We ran r2SCAN+D3(BJ)-ATM on the (100) facet of Rh$_2$AgGa$_2$ [P4/mbm] (14.2 Å film) and found that its work function is 4.47 eV. When chlorine incorporated on the sulfur sublattice (site 1 of 3) in a sheet of TaWS$_3$Se (1 in 18) is calculated with vdW-DF3-opt1, the DOS near E$_F$ (about ±0.4 eV) is 0.374 states/eV per atom. When a neutral oxygen vacancy defect (next to 4 Cd and 2 Zn) in Mg$_2$CdZnO$_4$ [P4/mmm] (32-atom cell, from the pure elements) is calculated with SevenNet-l3i5 (machine-learned potential), the E$_f$ is 2.45 eV. We ran WC on the (100) facet of BaSn$_2$O$_3$ [Imma] (9.2 Å film) (remark: doubtful: it includes the strain energy of another functional's geometry) and found that its surface formation energy is 0.79 J/m2. We ran BLYP on the (001) facet of RhNbO$_4$ [P2/c] (12.8 Å film) and found that its VBM depth below vacuum is 5.58 eV. We ran HISS on the (110) facet of Ga$_2$GeTe [I-42d] (4.2 Å film) and found that its conduction band minimum below the vacuum level is 3.71 eV. When Al$_2$InAs$_3$ [Cmc2$_1$] is calculated with HSE06, the B$_0$ is 70 GPa. When a neutral aluminum-on-gallium antisite defect (site 4 of 4) in Ga$_2$Al$_2$N$_3$As [Cm] (32-atom cell) is calculated with r2SCAN (remark: doubtful: the result may have an error that comes from the set-up or the analysis), the mean radial displacement of the defect's first coordination shell (positive outward) is -0.057 Å.